DFT results

We ran PET-OMAD-S (machine-learned potential) on Ag1 Hg8 (space group I4/mmm, #139) (remark: doubtful: it relaxed to a cell whose proportions differ from the given one's by over 8%) and found that its wavenumber of the lowest-lying optical phonon at the Brillouin zone centre (negative if imaginary) is 16.12 cm-1.

We ran PBEsol on Fe1 Ga1 Ir1 Ni1 (space group F-43m, #216) and found that its wavenumber of the lowest-lying optical phonon at the Brillouin zone centre (negative if imaginary) is 119.0 cm-1.

When B2 WMo (space group Pm-3m) (+1% biaxial strain in the (001) plane) is calculated with PBEsol, the wavenumber of the lowest-lying optical phonon at the Brillouin zone centre (negative if imaginary) is 182.2 cm-1.

We ran r2SCAN on ordered Si<sub>0.5</sub>Sn<sub>0.5</sub> (space group P6<sub>3</sub>mc, #186) and found that its wavenumber of the lowest-lying optical phonon at the Brillouin zone centre (negative if imaginary) is 52.75 cm-1.

Measurements on Ta2O5 (phase not stated) find an electronic permittivity of 4.84 (refractive index squared) and a refractive index of 2.24 (single crystal, at 514.5 nm). When tantalum pentoxide (Ta<sub>2</sub>O<sub>5</sub>) (space group I4/mmm, #139) is calculated with PBEsol, the wavenumber of the lowest-lying optical phonon at the Brillouin zone centre (negative if imaginary) is -176.9 cm-1, the average high-frequency dielectric constant is 4.195 and the static refractive index n(0) averaged over directions is 2.048.

We ran r²SCAN+D3(BJ) on C<sub>10</sub>H<sub>4</sub>F<sub>3</sub>NO<sub>2</sub>S (space group P2<sub>1</sub>/c, #14) and found that its wavenumber of the lowest-lying optical phonon at the Brillouin zone centre (negative if imaginary) is 16.45 cm-1.

We ran rVV10 on SnF4 (space group C2/c) (at 4 GPa) and found that its wavenumber of the lowest-lying optical phonon at the Brillouin zone centre (negative if imaginary) is 110.4 cm-1.

When Hf1 La4 O10 Zr1 (space group Amm2, #38) is calculated with MACE-MPA-0 (machine-learned potential), the wavenumber of the lowest-lying optical phonon at the Brillouin zone centre (negative if imaginary) is 49.06 cm-1.

When As1 Cd1 Ge1 P1 Sn1 (space group P1, #1) is calculated with PET-MAD-S 1.6 (machine-learned potential), the wavenumber of the lowest-lying optical phonon at the Brillouin zone centre (negative if imaginary) is 44.60 cm-1.

We ran PBEsol on Nb1 Ni5 (space group C2/m, #12) and found that its wavenumber of the lowest-lying optical phonon at the Brillouin zone centre (negative if imaginary) is 167.6 cm-1.

We ran PET-OMat-S (machine-learned potential) on N1 Pt1 S1 Sc1 (space group P4/mmm, #123) and found that its wavenumber of the lowest-lying optical phonon at the Brillouin zone centre (negative if imaginary) is -109.8 cm-1.

When Co1 Fe1 Ni1 V1 (space group Pmmm, #47) is calculated with PBEsol (remark: doubtful), the wavenumber of the lowest-lying optical phonon at the Brillouin zone centre (negative if imaginary) is 195.2 cm-1.

When Sc6Se5 (space group C2/m) is calculated with r2SCAN, the wavenumber of the lowest-lying optical phonon at the Brillouin zone centre (negative if imaginary) is 72.44 cm-1.

We ran PET-OMat-S (machine-learned potential) on Cd2 Se1 Sn1 Te2 (space group Immm, #71) and found that its wavenumber of the lowest-lying optical phonon at the Brillouin zone centre (negative if imaginary) is -43.10 cm-1.

We ran MACE-MPA-0+D3(BJ) (machine-learned potential) on Cd1 Hg1 S6 Zn4 (space group P3m1, #156) and found that its wavenumber of the lowest-lying optical phonon at the Brillouin zone centre (negative if imaginary) is 20.39 cm-1.

When Bi1 I1 Sr2 (space group R-3m, #166) is calculated with PBEsol, the wavenumber of the lowest-lying optical phonon at the Brillouin zone centre (negative if imaginary) is 49.28 cm-1.

We ran PET-OMat-S+D3(BJ) (machine-learned potential) on Al1 Cl6 Sb1 (space group C2/m, #12) and found that its wavenumber of the lowest-lying optical phonon at the Brillouin zone centre (negative if imaginary) is 18.76 cm-1.

When Ta1 Ti4 V2 W2 (space group C2/m, #12) is calculated with PBEsol, the wavenumber of the lowest-lying optical phonon at the Brillouin zone centre (negative if imaginary) is 103.2 cm-1.

We ran MACE-MPA-0 (machine-learned potential) on Cu9 Ge1 Zn2 (space group P4/mmm, #123) and found that its wavenumber of the lowest-lying optical phonon at the Brillouin zone centre (negative if imaginary) is 76.24 cm-1.

When S2 Sc6 Zn1 (space group P-62m, #189) is calculated with PET-OMat-S (machine-learned potential), the wavenumber of the lowest-lying optical phonon at the Brillouin zone centre (negative if imaginary) is 52.28 cm-1.

When Ge4 O7 S1 (space group R3, #146) is calculated with PET-OMat-S (machine-learned potential), the wavenumber of the lowest-lying optical phonon at the Brillouin zone centre (negative if imaginary) is 109.8 cm-1.

When Ag8 Al1 (space group I4/mmm, #139) is calculated with PET-OMat-S (machine-learned potential), the wavenumber of the lowest-lying optical phonon at the Brillouin zone centre (negative if imaginary) is 73.06 cm-1.

We ran MACE-MPA-0 (machine-learned potential) on Al1 Mn1 Nb1 Pt1 (space group F-43m, #216) and found that its wavenumber of the lowest-lying optical phonon at the Brillouin zone centre (negative if imaginary) is 127.9 cm-1.

We ran PET-MAD-S 1.6 (machine-learned potential) on Al2 Ga1 Ir2 Pd1 Ti3 (space group Amm2, #38) and found that its wavenumber of the lowest-lying optical phonon at the Brillouin zone centre (negative if imaginary) is 89.96 cm-1.